Relaxed structures from a DFT study of these cases:
- an N vacancy with added 2 F near the interface of Al2SiO5 on GaN(0001)
- an N vacancy near the interface of Al2SiO5 on GaN(0001)

They can include metastable forms and reference structures, such as a clean host or a free molecule. Learned potentials proposed many of the starting structures, and made any amorphous part.

A periodic cell (Al30F2Ga75H4N74O76Si15, charge +1), relaxed in r2SCAN:
276
Lattice="11.4785 0 0 -0.4415 11.47 0 0.5053 -0.5656 23.5528" pbc="T T T"
N 3.595 0.923 0.03
N 7.246 8.607 0.041
N 1.003 10.135 0.036
N 0.475 1.662 0.057
N 2.701 3.962 0.085
N 8.082 5.556 0.073
N 10.288 7.846 0.061
N 9.389 10.87 0.072
Ga 8.47 0.725 0.493
Ga 5.392 1.496 0.493
Ga 7.58 3.737 0.539
Ga 3.644 7.533 0.535
Ga 10.692 3.004 0.64
Ga 4.513 4.52 0.57
Ga 1.42 5.295 0.622
Ga 9.884 6.005 0.604
Ga 6.703 6.829 0.619
Ga 5.855 9.83 0.556
Ga 2.825 10.553 0.585
Ga 2.25 2.191 0.683
Ga 0.59 8.331 0.651
Ga 8.944 9.081 0.718
Ga -0.324 11.376 0.708
N 8.486 0.688 2.476
N 5.407 1.447 2.48
N 7.611 3.744 2.507
N 4.517 4.505 2.542
N 3.622 7.56 2.535
N 5.855 9.876 2.523
N 2.299 2.192 2.615
N 10.696 2.982 2.587
N 1.431 5.299 2.576
N 9.835 6.04 2.567
N 6.73 6.811 2.58
N 0.57 8.332 2.588
N 8.955 9.1 2.638
N 2.765 10.618 2.556
N -0.338 11.375 2.627
Ga 6.732 0.18 3.146
Ga 5.845 3.241 3.135
Ga 3.652 0.925 3.183
Ga 0.527 1.698 3.229
Ga 8.918 2.469 3.163
Ga 2.758 4.007 3.17
Ga 11.15 4.767 3.206
Ga 8.056 5.529 3.171
Ga 4.954 6.292 3.165
Ga 1.891 7.063 3.23
Ga 10.282 7.816 3.226
Ga 7.165 8.593 3.198
Ga 4.089 9.337 3.163
Ga 1.009 10.113 3.224
Ga 9.362 10.896 3.219
N 6.747 0.169 5.11
N 8.932 2.464 5.126
N 5.851 3.253 5.094
N 2.751 4.007 5.131
N 8.06 5.532 5.134
N 4.954 6.295 5.133
N 4.083 9.347 5.136
N 3.643 0.936 5.167
N 0.531 1.69 5.178
N 11.154 4.757 5.158
N 1.876 7.066 5.184
N 10.277 7.831 5.18
N 7.164 8.596 5.157
N 0.994 10.12 5.181
N 9.382 10.888 5.172
Ga 5.447 1.471 5.694
Ga 2.29 2.239 5.741
Ga 7.614 3.746 5.747
Ga 11.586 -0.092 5.83
Ga 8.502 0.688 5.78
Ga 10.693 2.978 5.781
Ga 4.517 4.513 5.754
Ga 1.438 5.275 5.79
Ga 9.829 6.036 5.766
Ga 6.718 6.803 5.758
Ga 3.651 7.568 5.796
Ga 0.562 8.342 5.827
Ga 8.931 9.099 5.789
Ga 5.836 9.863 5.78
Ga 2.761 10.597 5.781
N 5.451 1.485 7.64
N 8.512 0.682 7.739
N 2.284 2.233 7.721
N 10.709 2.969 7.741
N 7.62 3.741 7.706
N 4.505 4.507 7.717
N 1.444 5.269 7.747
N 9.844 6.034 7.712
N 6.71 6.802 7.716
N 8.929 9.096 7.75
N 5.817 9.867 7.748
N 11.587 -0.1 7.811
N 3.647 7.575 7.753
N 0.577 8.365 7.789
N 2.758 10.626 7.791
Ga 3.669 0.975 8.03
Ga 6.729 0.191 8.307
Ga 5.846 3.267 8.334
Ga 8.063 5.541 8.294
Ga 10.272 7.821 8.345
Ga 0.535 1.693 8.394
Ga 8.944 2.473 8.36
Ga 2.76 4.003 8.397
Ga 11.158 4.755 8.358
Ga 4.951 6.279 8.383
Ga 1.89 7.052 8.386
Ga 7.153 8.583 8.364
Ga 9.362 10.864 8.424
Ga 4.067 9.335 8.453
Ga 1.005 10.137 8.501
F 3.899 1.491 9.885
N 6.695 0.214 10.239
N 8.077 5.56 10.222
N 8.946 2.478 10.326
N 5.861 3.308 10.291
N 11.164 4.737 10.317
N 4.949 6.237 10.34
N 1.883 7.036 10.322
N 10.267 7.793 10.281
N 7.124 8.58 10.314
N 0.522 1.672 10.38
N 2.75 3.998 10.385
N 4.049 9.275 10.425
N 9.319 10.853 10.412
N 0.966 10.112 10.524
Ga 5.585 1.549 10.945
Ga 7.635 3.82 10.852
Ga 9.823 6.028 10.855
Ga 6.718 6.778 10.888
Ga 0.517 8.26 10.929
Ga 5.824 9.879 10.933
Ga 8.453 0.7 10.96
Ga 10.676 2.997 10.994
Ga 1.42 5.298 10.985
Ga 8.898 9.013 11.008
Ga 11.497 -0.089 11.094
Ga 2.169 2.312 11.055
Ga 4.521 4.507 11.073
Ga 3.643 7.439 11.109
Ga 2.696 10.161 11.459
F 3.125 0.54 11.721
H 9.033 8.661 12.487
O 5.97 10.455 12.611
O 7.573 3.83 12.697
O 9.76 5.702 12.702
O 6.802 6.383 12.669
O 0.922 8.211 12.729
O 8.338 1.086 12.823
O 5.45 1.813 12.768
O 11.079 0.384 12.932
O 2.118 2.382 12.896
O 10.996 3.161 12.906
O 4.202 4.123 12.923
O 1.136 5.449 12.874
O 3.55 6.934 12.864
O 3.346 9.849 13.139
Al 7.117 2.271 13.417
Al 11.082 4.84 13.508
Al 8.166 5.436 13.519
Al 0.54 1.828 13.594
Al 3.823 2.178 13.607
Al 2.161 6.581 13.827
Al 9.473 0.169 13.894
O 8.097 10.081 14.002
Si 6.402 10.088 14.093
Si 0.508 8.779 14.187
Al 6.297 7.018 14.274
O 3.445 0.721 14.455
Si 4.278 4.699 14.464
O 5.889 8.637 14.549
O 10.45 8.787 14.489
O 1.25 10.181 14.496
Si 2.849 10.613 14.457
O 8.068 7.017 14.625
O 8.77 4.465 14.863
O 5.552 5.553 14.86
Al 8.782 8.613 14.858
O 7.071 2.395 15.081
O 4.055 3.174 15.139
O 2.954 5.463 15.12
O 1.152 7.503 15.063
O 6.43 -0.306 15.191
O 0.75 1.755 15.258
O 11.187 5.238 15.284
O 9.695 0.76 15.463
O 3.517 10.243 15.949
Si 9.75 4.747 16.044
Al 0.084 6.752 16.44
O 8.578 9.244 16.416
Al 1.054 0.817 16.607
Si 6.657 2.436 16.585
Al 5.588 -0.368 16.698
Al 3.607 2.446 16.822
O 5.283 1.532 16.86
O 10.098 3.36 16.863
O 0.754 10.587 16.94
Al 9.481 1.364 17.021
O 1.799 3.519 17.024
Al 2.787 5.074 17.001
O 9.673 6.112 16.958
O 6.626 3.898 17.217
O 2.692 0.99 17.292
O 1.456 6.199 17.428
O 11.146 8.156 17.394
O 7.758 1.598 17.524
Al 2.636 10.65 17.479
Al 11.713 3.239 17.71
O 3.879 6.635 17.707
O 6.693 6.796 17.729
O 4.038 3.933 17.759
Si 8.119 9.708 17.838
O 6.503 10.138 17.776
O 11.3 1.387 17.904
Si 0.363 9.417 18.011
O 9.349 -0.275 18.229
Al 8.414 6.738 18.234
O 1.998 9.065 18.259
O 4.194 10.847 18.282
Si 5.312 6.92 18.536
Al 2.398 7.338 18.473
Al 5.598 4.111 18.602
O 8.426 8.45 18.825
O 11.305 4.113 19.157
O 11.188 10.171 19.243
Al 10.723 0.145 19.269
O 8.805 5.306 19.272
O 4.958 8.321 19.298
Al 5.435 10.083 19.252
Al 7.536 1.725 19.387
O 9.16 2.538 19.433
O 6.203 2.824 19.636
O 5.391 5.605 19.559
Si 9.748 4.088 19.659
O 7.092 0.078 19.971
O 2.064 6.952 20.07
O 10.675 0.899 20.915
O 5.357 10.03 21.108
O 1.744 -0.377 21.29
O 7.666 1.971 21.343
O 1.417 2.562 21.298
O 10.114 3.807 21.287
O 2.332 4.72 21.312
O 9.392 7.304 21.292
O 6.362 7.5 21.347
O 8.052 9.862 21.345
O 4.613 2.601 21.415
O 2.939 9.048 21.359
Al 9.435 2.139 21.543
Si 6.242 2.932 21.513
O 6.7 4.475 21.5
Al 5.68 5.877 21.508
O 0.269 6.01 21.469
Si 2.433 6.345 21.506
O 4.061 6.677 21.508
Al 4.615 8.435 21.526
O 0.244 8.637 21.451
Si 6.765 10.807 21.489
Al 0.459 4.227 21.562
Al 7.939 8.143 21.69
Al 0.832 0.986 21.753
Al 3.052 3.196 21.789
Si 1.527 9.588 21.81
Si 10.876 7.31 21.854
H 4.052 0.358 22.562
H 8.55 5.006 22.605
H 9.897 10.225 22.606
N 7.189 -0.34 23.262
N 9.472 1.933 23.433
N 6.32 2.692 23.419
N 2.32 6.519 23.372
N 11.696 4.166 23.508
N 5.483 5.719 23.53
N 4.635 8.735 23.497

A periodic cell (Al30F2Ga75H4N74O76Si15, charge +1), relaxed in r2SCAN:
276
Lattice="11.4785 0 0 -0.4415 11.47 0 0.5053 -0.5656 23.5528" pbc="T T T"
N 3.582 0.923 0.031
N 7.235 8.6 0.038
N 0.99 10.135 0.039
N 0.465 1.666 0.067
N 2.69 3.964 0.085
N 8.069 5.551 0.078
N 10.278 7.845 0.061
N 9.376 10.87 0.073
Ga 8.456 0.726 0.492
Ga 5.38 1.491 0.493
Ga 7.567 3.732 0.546
Ga 3.63 7.53 0.526
Ga 10.68 3.008 0.644
Ga 4.5 4.516 0.577
Ga 1.412 5.296 0.625
Ga 9.871 6.002 0.604
Ga 6.69 6.823 0.619
Ga 0.581 8.327 0.648
Ga 5.847 9.828 0.551
Ga 2.813 10.553 0.583
Ga 2.24 2.193 0.687
Ga 8.931 9.079 0.716
Ga -0.338 11.378 0.708
N 8.467 0.686 2.478
N 5.391 1.44 2.48
N 7.593 3.736 2.516
N 3.609 7.55 2.526
N 5.845 9.874 2.518
N 2.287 2.188 2.617
N 10.681 2.977 2.594
N 4.502 4.494 2.55
N 1.419 5.289 2.581
N 9.819 6.033 2.567
N 6.716 6.805 2.58
N 0.553 8.324 2.582
N 8.941 9.097 2.636
N 2.751 10.611 2.553
N -0.356 11.377 2.627
Ga 5.828 3.228 3.148
Ga 4.08 9.326 3.148
Ga 6.714 0.178 3.152
Ga 3.638 0.919 3.183
Ga 0.517 1.697 3.236
Ga 8.903 2.463 3.171
Ga 2.744 3.996 3.184
Ga 11.135 4.762 3.208
Ga 8.039 5.521 3.173
Ga 4.94 6.281 3.162
Ga 1.877 7.056 3.221
Ga 10.265 7.81 3.219
Ga 7.15 8.588 3.195
Ga 0.987 10.108 3.208
Ga 9.343 10.895 3.216
N 6.721 0.169 5.12
N 8.915 2.457 5.138
N 5.829 3.229 5.113
N 8.038 5.517 5.137
N 4.942 6.274 5.128
N 4.078 9.326 5.114
N 3.624 0.92 5.164
N 0.525 1.691 5.191
N 2.736 3.986 5.152
N 11.134 4.749 5.16
N 1.859 7.054 5.172
N 10.253 7.82 5.171
N 7.148 8.589 5.153
N 0.96 10.11 5.157
N 9.358 10.889 5.169
Ga 5.41 1.452 5.73
Ga 2.739 10.568 5.735
Ga 11.564 -0.091 5.819
Ga 8.476 0.682 5.792
Ga 2.289 2.214 5.775
Ga 10.677 2.971 5.788
Ga 7.59 3.733 5.76
Ga 4.504 4.498 5.766
Ga 1.419 5.265 5.786
Ga 9.807 6.027 5.763
Ga 6.701 6.795 5.754
Ga 3.638 7.55 5.775
Ga 0.541 8.331 5.802
Ga 8.915 9.097 5.78
Ga 5.823 9.859 5.776
N 5.391 1.456 7.696
N 7.583 3.724 7.723
N 4.492 4.489 7.733
N 1.421 5.26 7.74
N 9.817 6.027 7.709
N 6.694 6.797 7.711
N 3.635 7.539 7.726
N 8.917 9.101 7.739
N 5.811 9.87 7.744
N 2.724 10.545 7.692
N 11.562 -0.086 7.8
N 8.482 0.679 7.753
N 2.296 2.196 7.787
N 10.691 2.964 7.751
N 0.55 8.349 7.761
Ga 3.631 0.869 8.097
Ga 8.037 5.53 8.293
Ga 10.252 7.819 8.326
Ga 6.702 0.191 8.353
Ga 0.521 1.697 8.42
Ga 8.921 2.468 8.369
Ga 5.811 3.231 8.367
Ga 2.74 4.002 8.396
Ga 11.134 4.753 8.355
Ga 4.94 6.266 8.382
Ga 1.874 7.05 8.361
Ga 7.145 8.58 8.351
Ga 4.062 9.299 8.397
Ga 0.976 10.129 8.428
Ga 9.346 10.867 8.424
F 3.783 0.363 9.943
N 8.057 5.558 10.221
N 6.701 0.224 10.291
N 8.91 2.485 10.333
N 5.804 3.25 10.329
N 11.137 4.757 10.315
N 4.945 6.231 10.343
N 1.871 7.086 10.297
N 10.274 7.821 10.257
N 7.139 8.58 10.298
N 0.494 1.721 10.409
N 2.713 4.082 10.373
N 4.088 9.209 10.364
N 9.331 10.868 10.414
N 0.963 10.184 10.462
Ga 9.806 6.062 10.837
Ga 7.595 3.822 10.861
Ga 6.71 6.789 10.881
Ga 0.519 8.322 10.905
Ga 5.832 9.867 10.912
Ga 8.463 0.7 10.986
Ga 10.613 3.033 11.019
Ga 1.373 5.379 10.971
Ga 8.905 9.025 11.001
Ga 11.493 -0.044 11.107
Ga 4.5 4.507 11.056
Ga 3.634 7.446 11.095
Ga 5.645 1.529 11.155
Ga 2.018 2.537 11.168
Ga 2.748 10.289 11.155
F 3.745 1.698 11.678
H 9.062 8.671 12.475
O 6.015 10.395 12.604
O 7.655 3.884 12.707
O 9.788 5.8 12.687
O 6.823 6.436 12.669
O 0.912 8.254 12.691
O 8.432 1.092 12.85
O 10.912 3.198 12.928
O 4.187 4.152 12.914
O 1.124 5.469 12.869
O 3.533 7.03 12.874
O 3.326 10.375 12.853
O 11.105 0.384 12.957
O 5.684 1.877 12.974
O 1.987 2.446 12.983
Al 3.877 2.268 13.518
Al 7.306 2.333 13.514
Al 11.053 4.882 13.526
Al 8.206 5.502 13.501
Al 0.456 1.875 13.658
Al 2.171 6.574 13.832
Al 9.519 0.126 13.918
O 8.135 10.051 14.001
Si 6.449 10.083 14.092
Si 0.548 8.813 14.153
Al 6.325 7.055 14.281
Si 2.862 10.789 14.343
O 1.336 10.192 14.427
O 3.398 0.894 14.475
Si 4.307 4.729 14.465
O 10.496 8.864 14.492
O 8.095 7.046 14.629
O 5.886 8.662 14.588
O 8.89 4.526 14.807
O 5.581 5.584 14.844
Al 8.84 8.62 14.876
O 1.177 7.535 15.034
O 4.127 3.216 15.121
O 2.974 5.478 15.113
O 6.524 -0.27 15.164
O 7.354 2.431 15.184
O 0.665 1.803 15.321
O 11.238 5.276 15.306
O 9.723 0.688 15.497
O 3.573 10.33 15.802
Si 9.796 4.777 16.056
Al 0.13 6.782 16.428
O 8.618 9.229 16.435
Al 1.088 0.871 16.638
Si 6.756 2.453 16.622
Al 5.66 -0.352 16.651
O 5.368 1.545 16.808
Al 3.701 2.43 16.754
O 10.104 3.389 16.884
O 0.798 10.621 16.882
Al 9.509 1.322 17.039
O 1.783 3.548 17.038
Al 2.794 5.061 17.005
O 9.688 6.137 16.966
O 2.75 1.012 17.258
O 6.669 3.911 17.252
O 1.487 6.224 17.417
O 11.179 8.192 17.361
Al 2.686 10.659 17.361
O 7.805 1.589 17.589
Al 11.711 3.263 17.733
O 4.061 3.911 17.733
O 3.906 6.617 17.69
O 6.715 6.8 17.728
O 6.547 10.14 17.767
O 11.316 1.402 17.938
Si 8.156 9.7 17.853
Si 0.421 9.448 17.961
Al 8.431 6.741 18.239
O 2.056 9.079 18.17
O 4.234 10.829 18.192
O 9.392 -0.293 18.252
Si 5.33 6.914 18.524
Al 2.441 7.356 18.452
Al 5.6 4.102 18.61
O 8.45 8.445 18.845
O 11.312 4.124 19.196
Al 5.446 10.077 19.22
O 11.275 10.197 19.211
Al 10.766 0.141 19.286
O 8.811 5.316 19.283
O 4.958 8.319 19.269
Al 7.544 1.726 19.424
O 9.164 2.552 19.494
O 6.195 2.812 19.645
O 5.395 5.602 19.555
Si 9.75 4.104 19.687
O 7.097 0.072 19.973
O 2.069 6.972 20.044
O 10.678 0.895 20.928
O 5.347 10.024 21.084
O 1.743 -0.365 21.305
O 1.411 2.567 21.306
O 10.111 3.834 21.317
O 2.33 4.723 21.296
O 9.39 7.287 21.297
O 6.35 7.496 21.341
O 8.042 9.849 21.348
O 7.654 1.966 21.361
O 4.603 2.596 21.422
O 2.924 9.05 21.358
Al 9.432 2.151 21.541
Si 6.23 2.928 21.525
O 6.685 4.471 21.503
Al 5.663 5.875 21.506
O 0.304 6.034 21.474
Si 2.407 6.353 21.488
O 4.044 6.681 21.502
Al 4.601 8.437 21.526
O 0.225 8.654 21.451
Si 6.755 10.794 21.484
Al 0.46 4.233 21.556
Al 7.931 8.129 21.687
Al 0.829 0.994 21.768
Al 3.045 3.202 21.789
Si 1.515 9.595 21.813
Si 10.874 7.317 21.857
H 4.037 0.362 22.563
H 8.537 4.998 22.61
H 9.882 10.227 22.607
N 7.175 -0.346 23.257
N 9.462 1.934 23.435
N 6.307 2.69 23.427
N 2.311 6.519 23.369
N 11.69 4.17 23.51
N 5.47 5.714 23.528
N 4.625 8.735 23.494

A periodic cell (Al30F2Ga75H4N74O76Si15, charge +3), relaxed in r2SCAN:
276
Lattice="11.4785 0 0 -0.4415 11.47 0 0.5053 -0.5656 23.5528" pbc="T T T"
N 3.614 0.93 0.039
N 0.492 1.674 0.048
N 8.093 5.55 0.044
N 10.324 7.849 0.045
N 1.038 10.146 0.025
N 2.713 3.964 0.098
N 9.417 10.875 0.055
N 4.982 6.27 0.336
Ga 8.506 0.739 0.482
Ga 5.415 1.474 0.496
Ga 7.592 3.726 0.526
Ga 10.708 3.012 0.634
Ga 1.442 5.305 0.64
Ga 9.903 6.011 0.604
Ga 6.788 6.851 0.627
Ga 3.609 7.59 0.553
Ga 5.919 9.848 0.557
Ga 2.837 10.587 0.613
Ga 2.258 2.186 0.694
Ga 4.489 4.445 0.662
Ga 0.609 8.351 0.66
Ga 8.969 9.09 0.69
Ga -0.303 11.386 0.696
N 8.499 0.697 2.464
N 5.42 1.444 2.481
N 7.617 3.75 2.499
N 5.881 9.882 2.517
N 2.306 2.198 2.62
N 10.703 2.993 2.576
N 4.521 4.5 2.611
N 1.44 5.31 2.583
N 9.839 6.051 2.556
N 6.747 6.819 2.593
N 3.642 7.573 2.554
N 0.581 8.344 2.587
N 8.966 9.106 2.612
N 2.781 10.624 2.565
N -0.325 11.378 2.613
Ga 6.751 0.19 3.155
Ga 3.664 0.935 3.197
Ga 0.526 1.701 3.224
Ga 8.928 2.474 3.162
Ga 5.869 3.223 3.159
Ga 2.741 4.006 3.2
Ga 11.152 4.774 3.205
Ga 8.074 5.519 3.179
Ga 4.97 6.298 3.198
Ga 1.888 7.072 3.239
Ga 10.289 7.827 3.224
Ga 7.189 8.613 3.208
Ga 4.117 9.364 3.178
Ga 1.018 10.125 3.232
Ga 9.374 10.904 3.209
N 6.742 0.176 5.114
N 8.922 2.473 5.119
N 5.847 3.246 5.109
N 2.747 4.023 5.14
N 11.147 4.772 5.148
N 8.054 5.536 5.136
N 4.96 6.302 5.146
N 4.092 9.355 5.139
N 3.639 0.945 5.168
N 0.518 1.7 5.163
N 1.881 7.085 5.18
N 10.28 7.842 5.171
N 7.17 8.601 5.156
N 0.998 10.132 5.178
N 9.379 10.895 5.159
Ga 5.434 1.465 5.728
Ga 2.276 2.248 5.729
Ga 11.584 -0.083 5.824
Ga 8.499 0.696 5.783
Ga 10.681 2.99 5.771
Ga 7.606 3.746 5.765
Ga 4.518 4.513 5.767
Ga 1.427 5.295 5.787
Ga 9.826 6.051 5.768
Ga 6.723 6.812 5.776
Ga 3.653 7.578 5.809
Ga 0.56 8.361 5.831
Ga 8.938 9.111 5.793
Ga 5.845 9.872 5.795
Ga 2.763 10.607 5.791
N 8.497 0.689 7.734
N 5.413 1.47 7.681
N 2.247 2.265 7.678
N 10.679 2.99 7.721
N 7.588 3.74 7.718
N 4.5 4.506 7.718
N 1.421 5.305 7.729
N 9.825 6.052 7.71
N 6.707 6.811 7.722
N 8.926 9.105 7.746
N 11.584 -0.093 7.797
N 3.644 7.579 7.752
N 0.569 8.388 7.789
N 5.824 9.87 7.755
N 2.761 10.631 7.79
Ga 3.615 0.994 8.05
Ga 6.721 0.194 8.343
Ga 11.14 4.77 8.345
Ga 8.049 5.539 8.303
Ga 0.504 1.712 8.359
Ga 8.924 2.478 8.362
Ga 5.815 3.243 8.37
Ga 2.735 4.036 8.36
Ga 4.946 6.279 8.386
Ga 1.881 7.079 8.388
Ga 10.269 7.836 8.351
Ga 7.158 8.589 8.377
Ga 9.359 10.878 8.414
Ga 4.076 9.336 8.461
Ga 1.013 10.158 8.502
F 3.522 1.508 9.893
N 8.061 5.538 10.224
N 6.725 0.194 10.271
N 0.472 1.699 10.33
N 8.92 2.482 10.322
N 5.791 3.214 10.325
N 2.707 4.093 10.333
N 11.145 4.756 10.294
N 4.955 6.213 10.332
N 1.875 7.088 10.319
N 10.281 7.812 10.291
N 7.15 8.569 10.331
N 4.095 9.229 10.418
N 9.339 10.859 10.388
N 1.033 10.177 10.55
Ga 2.109 2.419 10.916
Ga 7.583 3.794 10.854
Ga 9.81 6.035 10.851
Ga 6.714 6.766 10.886
Ga 8.477 0.701 10.971
Ga 10.649 3.015 10.969
Ga 4.489 4.485 11.049
Ga 1.386 5.358 10.96
Ga 0.533 8.312 10.955
Ga 8.918 9.034 11.001
Ga 5.849 9.864 10.958
Ga 11.508 -0.067 11.069
Ga 5.582 1.448 11.09
Ga 3.654 7.42 11.101
Ga 2.79 10.168 11.447
F 4.074 0.367 11.706
H 9.099 8.771 12.5
O 2.227 2.044 12.698
O 7.634 3.836 12.694
O 9.783 5.697 12.695
O 6.803 6.37 12.662
O 5.949 10.429 12.653
O 8.415 1.067 12.845
O 1.13 5.447 12.845
O 3.534 6.898 12.847
O 0.855 8.181 12.768
O 11.096 0.328 12.91
O 5.606 1.893 12.893
O 11.091 3.134 12.861
O 4.116 4.064 12.866
O 3.263 9.729 13.155
Al 0.606 1.749 13.5
Al 7.25 2.296 13.476
Al 11.101 4.811 13.491
Al 8.186 5.449 13.499
Al 3.904 2.095 13.56
Al 2.115 6.613 13.795
Al 9.515 0.111 13.914
Si 6.384 10.046 14.131
O 8.082 10.046 14.05
Si 0.465 8.784 14.222
Al 6.27 6.973 14.268
O 3.532 0.65 14.429
Si 4.204 4.665 14.396
O 1.208 10.196 14.51
Si 2.827 10.558 14.454
O 8.051 6.991 14.622
O 5.864 8.591 14.566
O 10.413 8.799 14.572
O 8.753 4.451 14.837
O 5.483 5.507 14.808
Al 8.742 8.581 14.92
O 4.005 3.136 15.081
O 2.877 5.422 15.05
O 1.124 7.51 15.089
O 0.819 1.717 15.162
O 7.272 2.261 15.156
O 11.182 5.206 15.268
O 5.989 11.097 15.259
O 9.798 0.64 15.511
Si 9.743 4.711 16.011
O 3.473 10.189 15.954
Al 11.524 6.735 16.447
Al 0.957 0.755 16.529
O 8.458 9.138 16.498
Si 6.671 2.383 16.591
Al 5.499 -0.346 16.698
Al 3.504 2.416 16.734
O 5.259 1.524 16.834
O 10.063 3.315 16.821
O 1.744 3.479 16.936
Al 2.705 5.037 16.894
O 9.664 6.08 16.927
O 0.668 10.538 16.949
Al 9.444 1.314 17.024
O 2.619 0.945 17.21
O 6.579 3.871 17.154
O 1.425 6.171 17.42
Al 2.545 10.623 17.445
O 3.848 6.611 17.469
O 6.718 6.827 17.52
O 11.081 8.104 17.458
O 7.749 1.622 17.624
Al 11.677 3.21 17.663
O 3.949 3.899 17.69
O 11.271 1.371 17.884
Si 8.078 9.694 17.916
O 6.483 10.2 17.921
Si 0.307 9.379 18.044
O 9.352 -0.316 18.227
Al 8.416 6.758 18.154
Si 5.29 6.919 18.214
O 1.953 9.032 18.247
O 4.105 10.832 18.271
Al 2.424 7.316 18.393
Al 5.5 4.054 18.478
O 8.355 8.414 18.906
O 11.311 4.198 19.047
O 4.869 8.21 19.103
Al 5.264 9.91 19.167
Al 10.71 0.141 19.276
O 8.771 5.351 19.27
O 5.376 5.633 19.3
O 11.165 10.154 19.283
Al 7.563 1.936 19.465
O 9.219 2.62 19.456
Si 9.796 4.177 19.63
O 6.153 2.974 19.686
O 2.248 6.933 20.022
O 7.415 0.378 20.258
O 10.688 0.948 20.904
Al 5.594 6.043 20.995
O 5.479 10.026 20.959
O 1.76 -0.348 21.283
O 1.437 2.587 21.307
O 10.215 3.912 21.256
O 2.435 4.713 21.323
O 9.484 7.242 21.276
O 6.39 7.548 21.258
O 3.011 9.132 21.336
O 7.715 2.505 21.394
O 0.329 8.635 21.428
O 8.141 9.826 21.357
Al 9.469 2.244 21.51
O 4.597 2.411 21.454
O 0.467 6.065 21.48
Si 2.425 6.342 21.502
Si 6.88 10.803 21.472
Si 6.138 3.004 21.59
Al 0.534 4.238 21.586
O 4.101 6.726 21.601
Al 8.016 8.111 21.601
Al 4.643 8.517 21.631
Al 0.835 1.007 21.74
O 6.145 4.632 21.737
Al 3.09 3.163 21.799
Si 10.962 7.321 21.849
Si 1.576 9.627 21.799
H 4.072 0.387 22.57
H 8.605 5.024 22.577
H 9.91 10.24 22.587
N 7.224 -0.351 23.247
N 9.492 1.949 23.408
N 2.348 6.534 23.392
N 6.303 2.697 23.471
N 11.724 4.184 23.511
N 7.779 8.028 23.538
N 4.676 8.771 23.525
